DFT results

When Zr4Ta2C5 (space group C2/m) is calculated with r2SCAN meta-GGA, the G is 157 GPa, the Young's modulus is 381 GPa, the Poisson's ratio ν is 0.21, the ρ is 8.83 g/cm³, the bulk modulus (K) is 221 GPa and the Ranganathan–Ostoja-Starzewski anisotropy index is 0.11.
When PtPd6Ti (space group P4/mmm) is calculated with r2SCAN meta-GGA, the G is 64.7 GPa, the Young's modulus is 175 GPa, the Poisson's ratio ν is 0.35, the ρ is 12.3 g/cm³, the bulk modulus (K) is 201 GPa and the Ranganathan–Ostoja-Starzewski anisotropy index is 1.3.
We ran r2SCAN meta-GGA on YScO2Te (space group P21/m) and found that its G is 38.4 GPa, its Young's modulus is 101 GPa, its Poisson's ratio ν is 0.31, its ρ is 5.21 g/cm³, its bulk modulus (K) is 88.9 GPa and its Ranganathan–Ostoja-Starzewski anisotropy index is 3.0.
When AlCu4Mn (space group Cmmm) is calculated with r2SCAN meta-GGA, the G is 44.9 GPa, the Young's modulus is 122 GPa, the Poisson's ratio ν is 0.36, the ρ is 7.52 g/cm³, the bulk modulus (K) is 141 GPa and the Ranganathan–Ostoja-Starzewski anisotropy index is 23.
When ZnNi8 (space group I4/mmm) is calculated with r2SCAN meta-GGA, the G is 95.7 GPa, the Young's modulus is 249 GPa, the Poisson's ratio ν is 0.30, the ρ is 9.22 g/cm³, the bulk modulus (K) is 208 GPa and the Ranganathan–Ostoja-Starzewski anisotropy index is 1.0.
We ran r²SCAN+rVV10 on SnLa6P4 (space group Cmcm) and found that its G is 32.8 GPa, its Young's modulus is 84.0 GPa, its Poisson's ratio ν is 0.28, its ρ is 5.40 g/cm³, its bulk modulus (K) is 64.5 GPa and its Ranganathan–Ostoja-Starzewski anisotropy index is 0.43.
We ran r2SCAN meta-GGA on Ag4Mg (space group I4/m) and found that its G is 29.7 GPa, its Young's modulus is 80.5 GPa, its Poisson's ratio ν is 0.35, its ρ is 8.69 g/cm³, its bulk modulus (K) is 91.5 GPa and its Ranganathan–Ostoja-Starzewski anisotropy index is 1.8.
We ran r2SCAN meta-GGA on In3Cu2NiZr2Hf (space group Amm2) and found that its G is 66.1 GPa, its Young's modulus is 169 GPa, its Poisson's ratio ν is 0.28, its ρ is 9.11 g/cm³, its bulk modulus (K) is 128 GPa and its Ranganathan–Ostoja-Starzewski anisotropy index is 0.84.
When Cu2CaSi (space group P63/mmc) is calculated with r2SCAN meta-GGA, the G is 43.9 GPa, the Young's modulus is 110 GPa, the Poisson's ratio ν is 0.25, the ρ is 4.57 g/cm³, the bulk modulus (K) is 69.8 GPa and the Ranganathan–Ostoja-Starzewski anisotropy index is 2.2.
When MgY2S4 (space group Cmc21) is calculated with r2SCAN meta-GGA, the G is 37.7 GPa, the Young's modulus is 96.8 GPa, the Poisson's ratio ν is 0.29, the ρ is 3.62 g/cm³, the bulk modulus (K) is 74.9 GPa and the Ranganathan–Ostoja-Starzewski anisotropy index is 0.45. Experiment gives it a density of 3.63 g/cm³ (MnY2S4 type, X-ray).
When Lu2CaS4 (space group Pnma) is calculated with r2SCAN meta-GGA, the G is 38.7 GPa, the Young's modulus is 98.2 GPa, the Poisson's ratio ν is 0.27, the ρ is 5.45 g/cm³, the bulk modulus (K) is 70.7 GPa and the Ranganathan–Ostoja-Starzewski anisotropy index is 0.37. When Lu2CaS4 (Pnma) is measured, the density is 5.41 g/cm³ (orthorhombic).
We ran r2SCAN meta-GGA on PtIrMg4Ge2 (space group P-6m2) and found that its G is 63.8 GPa, its Young's modulus is 160 GPa, its Poisson's ratio ν is 0.25, its ρ is 7.51 g/cm³, its bulk modulus (K) is 102 GPa and its Ranganathan–Ostoja-Starzewski anisotropy index is 0.29.
When Rh3Ca2P3 (space group Immm) is calculated with r2SCAN meta-GGA, the G is 67.7 GPa, the Young's modulus is 173 GPa, the Poisson's ratio ν is 0.28, the ρ is 5.95 g/cm³, the bulk modulus (K) is 128 GPa and the Ranganathan–Ostoja-Starzewski anisotropy index is 0.20.
We ran r2SCAN meta-GGA on Li2CrO4·2H2O (space group P212121) and found that its G is 18.2 GPa, its Young's modulus is 47.1 GPa, its Poisson's ratio ν is 0.30, its ρ is 2.20 g/cm³, its bulk modulus (K) is 37.8 GPa and its Ranganathan–Ostoja-Starzewski anisotropy index is 0.35. As measured, it has a density of 2.149 g/cm³ (orthorhombic, from specific gravity).
When Zn3Rh4Sb (space group I4/mmm) is calculated with r2SCAN meta-GGA, the G is 84.8 GPa, the Young's modulus is 222 GPa, the Poisson's ratio ν is 0.31, the ρ is 10.7 g/cm³, the bulk modulus (K) is 194 GPa and the Ranganathan–Ostoja-Starzewski anisotropy index is 0.15.
When Ni3Sc8 (space group C2/m) is calculated with r2SCAN meta-GGA, the G is 31.7 GPa, the Young's modulus is 83.7 GPa, the Poisson's ratio ν is 0.32, the ρ is 4.15 g/cm³, the bulk modulus (K) is 77.5 GPa and the Ranganathan–Ostoja-Starzewski anisotropy index is 0.56.
We ran r2SCAN meta-GGA on GaPt9Mn2 (space group P4/mmm) and found that its G is 81.3 GPa, its Young's modulus is 218 GPa, its Poisson's ratio ν is 0.34, its ρ is 17.9 g/cm³, its bulk modulus (K) is 231 GPa and its Ranganathan–Ostoja-Starzewski anisotropy index is 0.28.
When SrLaPt2Zn2 (space group P-3m1) is calculated with r2SCAN meta-GGA, the G is 11.0 GPa, the Young's modulus is 31.4 GPa, the Poisson's ratio ν is 0.43, the ρ is 8.97 g/cm³, the bulk modulus (K) is 64.6 GPa and the Ranganathan–Ostoja-Starzewski anisotropy index is 5.7.
When Ni12SrB6 (space group R-3m) is calculated with r2SCAN meta-GGA, the G is 104 GPa, the Young's modulus is 264 GPa, the Poisson's ratio ν is 0.26, the ρ is 7.39 g/cm³, the bulk modulus (K) is 187 GPa and the Ranganathan–Ostoja-Starzewski anisotropy index is 0.05.
We ran r²SCAN+rVV10 on CH2N4O (space group P41212) and found that its G is 6.7 GPa, its Young's modulus is 17.5 GPa, its Poisson's ratio ν is 0.30, its ρ is 1.81 g/cm³, its bulk modulus (K) is 14.3 GPa and its Ranganathan–Ostoja-Starzewski anisotropy index is 7.6.
We ran r2SCAN meta-GGA on EuBS3O12 (space group C2/c) and found that its G is 30.9 GPa, its Young's modulus is 77.0 GPa, its Poisson's ratio ν is 0.24, its ρ is 3.43 g/cm³, its bulk modulus (K) is 48.5 GPa and its Ranganathan–Ostoja-Starzewski anisotropy index is 0.39.
When LaPd4Ag (space group F-43m) is calculated with r2SCAN meta-GGA, the G is 40.6 GPa, the Young's modulus is 110 GPa, the Poisson's ratio ν is 0.35, the ρ is 10.1 g/cm³, the bulk modulus (K) is 126 GPa and the Ranganathan–Ostoja-Starzewski anisotropy index is 0.14.
We ran r2SCAN meta-GGA on InHf5 (space group Cmmm) and found that its G is 47.0 GPa, its Young's modulus is 123 GPa, its Poisson's ratio ν is 0.31, its ρ is 12.7 g/cm³, its bulk modulus (K) is 106 GPa and its Ranganathan–Ostoja-Starzewski anisotropy index is 2.3.
We ran r²SCAN+U on Fe4ZnCu3O12 (space group Im-3) and found that its G is 74.9 GPa, its Young's modulus is 200 GPa, its Poisson's ratio ν is 0.34, its ρ is 5.72 g/cm³, its bulk modulus (K) is 204 GPa and its Ranganathan–Ostoja-Starzewski anisotropy index is 0.00.
We ran r2SCAN meta-GGA on Al3CuLa4 (space group P4/mmm) and found that its G is 26.7 GPa, its Young's modulus is 68.2 GPa, its Poisson's ratio ν is 0.28, its ρ is 5.42 g/cm³, its bulk modulus (K) is 50.8 GPa and its Ranganathan–Ostoja-Starzewski anisotropy index is 1.6.
When Sc5NiPd4 (space group P4/mmm) is calculated with r2SCAN meta-GGA, the G is 42.5 GPa, the Young's modulus is 114 GPa, the Poisson's ratio ν is 0.34, the ρ is 6.76 g/cm³, the bulk modulus (K) is 120 GPa and the Ranganathan–Ostoja-Starzewski anisotropy index is 0.03.
When Al2Ni9Sb (space group P4/mmm) is calculated with r2SCAN meta-GGA, the G is 101 GPa, the Young's modulus is 259 GPa, the Poisson's ratio ν is 0.28, the ρ is 8.48 g/cm³, the bulk modulus (K) is 197 GPa and the Ranganathan–Ostoja-Starzewski anisotropy index is 0.43.
When Zr4AlN3 (space group P63/mmc) is calculated with r2SCAN meta-GGA, the G is 123 GPa, the Young's modulus is 303 GPa, the Poisson's ratio ν is 0.23, the ρ is 6.34 g/cm³, the bulk modulus (K) is 190 GPa and the Ranganathan–Ostoja-Starzewski anisotropy index is 0.09.
When WTiCaO6 (space group P-31c) is calculated with r2SCAN meta-GGA, the G is 54.3 GPa, the Young's modulus is 141 GPa, the Poisson's ratio ν is 0.30, the ρ is 5.38 g/cm³, the bulk modulus (K) is 103 GPa and the Ranganathan–Ostoja-Starzewski anisotropy index is 1.2.
When Na(CH4ON2)Cl·H2O (space group C2) is calculated with r²SCAN+rVV10, the G is 8.3 GPa, the Young's modulus is 21.8 GPa, the Poisson's ratio ν is 0.31, the ρ is 1.63 g/cm³, the bulk modulus (K) is 18.4 GPa and the Ranganathan–Ostoja-Starzewski anisotropy index is 1.9.
We ran r²SCAN+rVV10 on pyrite-type MgTe2 (space group Pa-3) and found that its G is 26.4 GPa, its Young's modulus is 65.9 GPa, its Poisson's ratio ν is 0.25, its ρ is 5.31 g/cm³, its bulk modulus (K) is 43.6 GPa and its Ranganathan–Ostoja-Starzewski anisotropy index is 0.02.
When Ca2Te3O8 (space group C2/c) is calculated with r2SCAN meta-GGA, the G is 19.9 GPa, the Young's modulus is 48.4 GPa, the Poisson's ratio ν is 0.21, the ρ is 4.07 g/cm³, the bulk modulus (K) is 28.1 GPa and the Ranganathan–Ostoja-Starzewski anisotropy index is 0.96.